{"formula": "Si–O bond cleavage in Si(OSiH3)2(OH)-OSiH3 (SiO2 cluster model) by HF with acetic acid in aqueous solution", "case": "associative reaction path, 1 M etchant as a preformed complex, 3 added explicit waters", "xc": "LC-ωPBE-D3(BJ)/SMD//B3LYP-D4", "remark": "this method missed its lab check", "Gibbs free energy barrier at 25 °C (largest rise from the reactants or any preceding minimum) [kJ/mol]": 55.3, "base-10 logarithm of the per-bond Eyring rate in s⁻¹ at 25 °C and a pre-associated etchant concentration of 1 mol L⁻¹": 3.1}
{"formula": "single Cl adatom on the bare Ti termination of TiN(111)", "xc": "RPBE", "remark": "not checked against measurements; the program warned about an electronic state; the slab's magnetism may be an artefact", "adatom adsorption energy E_ads (gas-phase atom as zero, negative if bound) [eV]": -4.737}
{"formula": "CH2CHCH2 on Ir(211)", "xc": "rev-vdW-DF2", "nearest surface Ir distance from adsorbate C [Å]": 2.11, "longest C–H bond in the adsorbed species [Å]": 1.10, "internal C-C bond length of the adsorbate [Å]": 1.45}
{"formula": "zinc blende Si0.5Ge0.5", "sg": "#216", "case": "Zn interstitial, ordered alloy, ground-state structure in each charge state", "xc": "r²SCAN", "remark": "not checked against measurements", "V_rel (q = 0) [Å^3]": 13.2, "rate of change of formation energy with (001) in-plane biaxial tensile strain at charge 0 [meV/%]": -90, "dE_f/dε (uniaxial stress ∥ [110], tensile ε > 0, q = 0) [meV/%]": -44}
{"formula": "step from cyclo[CCHCH2CHCHCHCH2CH]* and O* (initial state) to cyclo[CCCH2CHCHCHCH2CH]* and OH* (final state) on the Rh(111) facet", "xc": "harmonic transition-state theory on r2SCAN+rVV10//rev-vdW-DF2", "remark": "the same calculation in rev-vdW-DF2 missed its lab check on barriers; the slab's lower magnetic state isn't used", "log10 of the forward rate constant in s⁻¹ at 200 °C, per site at unit coverages": -0.6, "log10 of the forward rate constant in s⁻¹ at 300 °C, per site at unit coverages": 1.9, "log10 of the forward rate constant in s⁻¹ at 400 °C, per site at unit coverages": 3.6, "log₁₀(k_−1/s⁻¹), reverse step, per site with θ = 1 for each reacting adsorbate, T = 300 °C": 2.6}
{"formula": "MoS2(1L)/Ga2S3(1L) stack (polar Ga2S3, α-In2Se3 prototype)", "case": "30°-twisted 2×2-on-√3×√3 heterostructure, misfit strain in the polar layer, its tetrahedral side in contact, its dipole directed toward MoS2", "xc": "optB86b-vdW", "remark": "not checked against measurements", "E_VBM(MoS2) − E_VBM(polar layer) [eV]": -0.381, "Ev of MoS2 (vacuum level below the polar layer set to zero) [eV]": -7.375, "conduction band edge difference (MoS2 minus polar layer) [eV]": -0.341, "MoS2 conduction band edge position versus the vacuum level outside the polar layer's bottom surface [eV]": -5.656}
{"formula": "O interstitial in amorphous In-Ga-Zn-O (In:Ga:Zn = 10:1:1)", "case": "at a site where it relaxes in charge state 0 to a peroxide ion, with O–In bonds of 2.18 and 2.26 Å on one O and 2.16 and 2.22 Å on the other", "xc": "HISS", "remark": "a learned potential made the glass; not checked against measurements, and a related check on crystals missed; a single hole may be bound too weakly; one site in one model", "effective U of the defect [eV]": -0.76}
{"formula": "YZn12", "sg": "#139", "case": "DFT-r2SCAN optimised crystal structure", "xc": "HSE06", "G/A (ballistic) across (001) [×10¹⁵ S/m²]": 0.590, "G/A (ballistic) across (100) [×10¹⁵ S/m²]": 0.380, "G/A (ballistic) across (110) [×10¹⁵ S/m²]": 0.400, "G/A (ballistic) across (101) [×10¹⁵ S/m²]": 0.549, "G/A (ballistic) across (111) [×10¹⁵ S/m²]": 0.521}
{"formula": "Al(NMe2)3 adsorbed on bare Si(100), with buckled dimers (p(2×2))", "case": "molecular adsorption, coverage 0.85 nm⁻²", "xc": "r2SCAN+rVV10", "minimum Al-Si distance between adsorbate Al and surface Si [Å]": 2.43, "minimum N-Si distance between adsorbate N and surface Si [Å]": 1.89, "largest-magnitude change in Al-N bond length on adsorption (signed) [Å]": 0.299, "largest-magnitude change in C-N bond length on adsorption (signed) [Å]": 0.044, "largest-magnitude change in C-H bond length on adsorption (signed) [Å]": -0.010}
{"formula": "AlSb", "sg": "F-43m", "case": "Mg on Al's site, charge -1, no free-carrier scattering, 1e20 defects/cm³", "xc": "PBEsol (partly with r2SCAN force constants) + T-matrix and Boltzmann transport", "remark": "the same calculation in r2SCAN missed its lab check on dopants that give free carriers", "lattice thermal conductivity at room temperature with defect scattering from the mass difference only [W/m-K]": 40.5}
{"formula": "gas-phase dissociation n-C3F7OCH3 → CH3OCFCF2CF3 + F", "case": "parent molecule: heptafluoropropyl methyl ether", "xc": "PBE0-D3(BJ)//ωB97X-D3(BJ)", "remark": "not checked against measurements", "ΔE_diss(0 K) [eV]": 4.96}
{"formula": "normal Hf-O bond near the interface of a-HfO2 on a-In3GaZn2O8", "case": "1.7 Å into the amorphous HfO2 from interface 1, total charge 0, reaction: among the atoms of Hf-O + H2, a step that breaks Zn-O and H-H and forms In-H, Zn-O and O-H", "xc": "HSE06", "remark": "one path at one site in one model; a more direct path may be much lower; not checked against measurements", "transition-state energy relative to the isolated neutral site and gas-phase H2 [eV]": 0.71}
{"formula": "samarium-doped HfO2, monoclinic P21/c polymorph, 6.25% cation-site substitution, 1.56% of O sites vacant as compensation", "case": "0 GPa, Hf30Sm2O63 quasirandom supercell, single configuration", "xc": "HSE06 on r2SCAN+rVV10 geometries", "remark": "not checked against measurements", "relative energy (polar Pca2_1 phase = 0) [meV per formula unit]": -56.7}
{"formula": "Ge-Ge bond-breaking attack of HF2⁻(aq) on the Ge(GeH3)3-GeH3 cluster model of germanium", "case": "reactants plus 3 explicit H2O, etchant conc. 1 M, direct non-adduct route", "xc": "ωB97M-V/C-PCM//B3LYP-D4", "remark": "this method missed its lab check; the change with temperature is unreliable; ωB97M-V's barriers for Ge and SiGe are far above those from measured etch rates", "log10(k_Eyring/s⁻¹) per bond at 80 °C with 1 mol/L etchant": -15.5}
{"formula": "InGaZnO4", "sg": "P2/m", "case": "Ga on Zn's site next to N on O's site, with its cations ordered, in its lowest form at each charge", "xc": "HSE06", "remark": "its two charges lie on unlike sites or axes; not checked against measurements", "transition level ε(+/0) measured from the VBM [eV]": 1.43, "pressure coefficient of the (+1/0) transition level relative to the valence band maximum [meV/GPa]": -23, "rate of change with pressure of EC − ET for the (+1/0) level [meV/GPa]": 47}
{"formula": "OH-terminated amorphous HfO2 (6.7 OH nm⁻²)", "case": "MoCl5 adsorbed, 10 Pa gas pressure, 1.19 nm² cell", "xc": "transition-state theory on optB88-vdW//r2SCAN+rVV10", "remark": "not checked against measurements; includes a rearrangement of the surface; one patch of a glass that a learned potential made", "base-10 logarithm of the equilibrium fractional coverage of the intact adsorbate at 250 °C, without reactions": 0.0}
{"formula": "Ru(0001) (clean surface)", "case": "surface Ru atom (bonded to 9 Ru, and to I of the adsorbate; level with the adsorbate-free surface's top heavy atom; one of 5 alike) beside reacted SiH2I2 (split into Si (on Ru), 2 × H (on Ru) and 2 × I (on Ru)), at a coverage of 0.99/nm²", "xc": "RPBE ΔSCF on r2SCAN+rVV10 geometries", "remark": "its lab check passed, but had no case like this; other products may be lower", "Ru 3d5/2 core-level binding energy (CLBE, Fermi-level reference, aligned to one measured peak) [eV]": 279.70, "Ru 3d5/2 chemical shift referenced to the substrate's own Ru 3d5/2 line [eV]": -0.30}
{"formula": "otherwise H-terminated Ge(001)-(2×1)", "case": "reaction Si2H6(g) → SiH3* + SiH3* (dissociative adsorption; SiH3 goes to the Ge atom and SiH3 to the Sn atom) at the two atoms of one dimer (bare Ge and bare Sn), surface cell area 2.56 nm²", "xc": "rev-vdW-DF2//r2SCAN+rVV10", "remark": "r2SCAN+rVV10 missed its lab check on barriers", "Ea (relative to the adsorbed state) [eV]": 0.40, "ΔETS with reactants at infinite separation as reference [eV]": 0.00, "Ea,rev [eV]": 1.42, "overall energy barrier (largest rise from any state to a later one) [eV]": 0.40}
{"formula": "bare W(110)", "case": "reaction Hf(NMe2)4 → Hf(NMe2)3* + NMe2* (Hf(NMe2)4 = tetrakis(dimethylamido)hafnium) at a full inhibitor layer of pyridine (bound by pyridine → C5H4N* + ½ H2; 4.7 per nm²), 1.48 nm² cell", "xc": "r2SCAN+rVV10", "remark": "not checked against measurements; a higher saddle may lie on the way; an unconfirmed saddle; the inhibitors move aside, over an unknown barrier", "ΔE‡ relative to the separated reactants [eV]": 2.40, "activation energy Ea referenced to the adsorbed state [eV]": 3.09, "shift of the transition-state energy by the inhibitor, inhibited less uninhibited surface, each at its best site [eV]": 5.98}
{"formula": "α-Al2O3", "case": "H interstitial, charge -1, atom: Al with 1 H at 1.65 Å and 6 O at 1.87 to 2.16 Å, 1.6 Å from the defect", "xc": "HSE06 ΔSCF on r2SCAN geometries", "remark": "such values missed their lab check, which had only other elements", "Al 2p binding energy shift with respect to the pristine bulk [eV]": -0.51}
{"formula": "Hf0.5Zr0.5O2, polar orthorhombic phase (Pca21)", "case": "(111) layer under equibiaxial strain of +1%, one Hf16Zr16O64 special quasi-random cell, domain-wall-free switching with interchange of spacer and polar sublayers", "xc": "r2SCAN+rVV10", "remark": "another path to the same state is lower", "transition-state cell volume normalized per cation site [Å^3]": 35.56, "calculated band gap (at the transition state) [eV]": 5.08}
{"formula": "CsCl-type LuMg", "case": "DFT-r2SCAN optimised crystal structure", "xc": "r²SCAN", "ρλ at constant λ [×10⁻¹⁶ Ω m²]": 11.0}
{"formula": "single gas-phase pair of neutral Rh and La atoms", "case": "most stable electronic state found, plus sign indicates excess positive charge on the La side", "xc": "scalar-relativistic r2SCAN", "dipole at 0.8 Å internuclear separation [D]": 1.67, "dipole at 0.9 Å internuclear separation [D]": -2.29, "dipole at 1 Å internuclear separation [D]": 1.37, "dipole at 1.1 Å internuclear separation [D]": 3.58, "dipole at 1.2 Å internuclear separation [D]": 4.55, "dipole at 1.3 Å internuclear separation [D]": 4.85}
{"formula": "aqueous cleavage of the Si-O bond of Si(CH2SiH3)(OH)2-OSiH3 (a cluster model of a low-k film or a silane's monolayer) by F⁻", "case": "3 added explicit waters, c(etchant) = 1 mol/L, along the associative path", "xc": "r2SCAN-D4/SMD//B3LYP-D4", "remark": "this method missed its lab check; the change with temperature is unreliable", "log10(k_Eyring/s⁻¹) per bond at 80 °C with 1 mol/L etchant": 2.5}
{"formula": "Janus H-WSTe monolayer (S-W-Te, Te facing up) on a single MoSe2 layer in AbA CaC registry", "case": "sites labeled bottom to top, uppercase for anions and lowercase for cations, strained to the same lattice parameter", "xc": "optB86b-vdW", "remark": "not checked against measurements", "electrostatic potential difference (vacuum above minus vacuum below) [mV]": 1444.2, "interlayer shear mode of rigid layers [1/cm]": 15.6, "ω_LBM (rigid layers) [1/cm]": 27.9}
{"formula": "CH3NHCH on Si-terminated RhSi(011) (MnP prototype, axes b < a < c)", "xc": "r2SCAN+rVV10//rev-vdW-DF2", "remark": "the same calculation in rev-vdW-DF2 missed its lab check", "formation energy referenced to gas-phase CH4, NH3 and H2 [eV]": 1.99}
{"formula": "β-N4Si3", "case": "substitutional Mn on the Si site, charge +1, spin 1, about Cs symmetry, nucleus: Si with 4 N at 1.72 to 1.78 Å, 3.02 Å from the atom with the most spin", "xc": "r2SCAN on HSE06 geometries", "remark": "the isotropic part lacks core polarization", "A_iso(²⁹Si) [MHz]": -9.06, "anisotropic HF interaction constant b for ²⁹Si (defined by A∥ = a + 2b) [MHz]": -1.03}
{"formula": "aqueous etch step in which H2O cleaves the Si-Si bond of SiH2(OH)-Si(GeH3)3 (cluster model of SiGe)", "case": "neat H₂O, direct path not via an adduct, 3 added explicit H₂O", "xc": "B3LYP-D4/C-PCM", "remark": "this method missed its lab check", "Gibbs energy change at 25 °C on going from the structure at the foot of the ωB97M-V barrier to the one at its top [kJ/mol]": 103.9}
{"formula": "migration of the N atom deeper into Cu at its (111) surface", "case": "starting at the energetically preferred surface site and ending at the preferred site in the first 2.15 Å below the surface, 2.0 N atoms/nm²", "xc": "r2SCAN+rVV10 + harmonic transition-state theory on rescaled rev-vdW-DF2 geometries and vibrations", "base-10 logarithm of the rate constant in s⁻¹ at 200 °C": 4.7, "base-10 logarithm of the rate constant in s⁻¹ at 300 °C": 6.1, "base-10 logarithm of the rate constant in s⁻¹ at 400 °C": 7.1}
{"formula": "non-crystalline In–Ga–Zn oxide with [In]:[Ga]:[Zn] = 1:3:6", "case": "O atom (neighbours Ga at 1.90 Å (which has 3 O), Zn at 1.96 Å (3 O), Zn at 2.02 Å (4 O), In at 2.31 Å (6 O); 2.3 Å from the defect) at an O vacancy holding one H (charge 0; as H on metal; the missing O was bonded to 2 In, 1 Ga and 1 Zn; nearest metals In at 1.9 Å, Zn at 2.0 Å, Ga at 2.6 Å, In at 2.6 Å and Zn at 3.0 Å)", "xc": "r²SCAN", "remark": "not checked against measurements; a learned potential made the glass; this form is never the stable one in HSE06", "¹⁷O a_iso [MHz]": -56.7, "¹⁷O hyperfine principal value (smallest in magnitude) [MHz]": -45.2, "¹⁷O HFC tensor principal value of intermediate magnitude [MHz]": -45.3, "¹⁷O hyperfine tensor eigenvalue of greatest magnitude [MHz]": -79.6}
{"formula": "non-crystalline In–Ga–Zn oxide with [In]:[Ga]:[Zn] = 2:1:2", "case": "O atom (bonded to 3 In; 2.75 Å from the defect) at an O vacancy holding two H (charge 0; as two H on metals; the missing O was bonded to 3 In and 1 Ga; nearest metals Ga at 1.9 Å, In at 2.3 Å, In at 2.6 Å, In at 2.6 Å and Ga at 3.3 Å)", "xc": "LAK on r2SCAN geometries", "remark": "such values missed their lab check; a learned potential made the glass", "¹⁷O quadrupolar coupling constant C_Q [MHz]": 5.24}
{"formula": "OH-terminated amorphous SiO2 (4.1 OH nm⁻²)", "case": "bis(cyclopentadienyl)ruthenium adsorbed on a full inhibitor layer of bis(dimethylamino)dimethylsilane (bound by SiMe2(NMe2)2 + H* → SiC4H12N* + C2H7N; 2.1 per nm²), 10 Pa gas pressure, 1.45 nm² cell", "xc": "transition-state theory on HSE06-D3(BJ)//r2SCAN+rVV10", "remark": "not checked against measurements; one patch of a glass that a learned potential made; the slab has a lower form; with estimated vibrations", "base-10 logarithm of the equilibrium fractional coverage of the intact adsorbate at 250 °C, without reactions": -5.7}